Simulation summary

a-InGaO (In:Ga = 3:1), In atom (bonded to 6 O at 2.10 to 2.30 Å), quenched, defect-free, sample ID 2 / HSE06 on r2SCAN geometries (remark: such values missed their lab check, which had only other elements; a learned potential made the glass) / ¹¹⁵In quadrupole coupling C_Q (eQV_zz/h) -176 MHz
amorphous In-Ga-Zn oxide (In:Ga:Zn = 10:1:1), In atom (bonded to 5 O; 3.18 Å from the defect) at an O vacancy (charge 0; the missing O was bonded to 3 In; nearest metals In at 1.8 Å, In at 1.8 Å, In at 3.0 Å, In at 3.2 Å and In at 3.5 Å) / HSE06 on r2SCAN geometries (remark: such values missed their lab check, which had only other elements; a learned potential made the glass) / ¹¹⁵In quadrupole coupling C_Q (eQV_zz/h) 184 MHz
a-InZnO (In:Zn = 1:3), In atom (bonded to 5 O at 2.11 to 2.22 Å), quenched, defect-free, sample ID 1 / r2SCAN with semicore states (remark: such values missed their lab check, which had only other elements; a learned potential made the glass) / ¹¹⁵In quadrupole coupling C_Q (eQV_zz/h) 263 MHz
amorphous oxide with a metal composition of In:Ga:Zn = 1:1:4, In atom (with a share of the trapped electrons; neighbours O at 2.08, 2.12, 2.17 and 2.17 Å; nearest metal Ga at 2.77 Å; 2.55 Å from the defect) at an O vacancy holding one H (charge -1; as H on metal; the missing O was bonded to 1 In and 2 Zn; nearest metals Zn at 1.9 Å, Zn at 1.9 Å, In at 2.5 Å, Zn at 3.0 Å and Ga at 3.1 Å) / DFT (r2SCAN) (remark: such values missed their lab check, which had only other elements; a learned potential made the glass; metals trap two of the electrons, and in HSE06 such forms are almost never as stable as charge +1; includes a lasting rearrangement of the glass) / ¹¹⁵In quadrupole coupling C_Q (eQV_zz/h) 159 MHz / quadrupole asymmetry parameter η 0.13